Computed values

Q: What does PBEsol give for barium strontium nickel silicide (BaSrNi2Si2) in Imma, No. 74?
A: The formation energy is -0.54 eV/atom.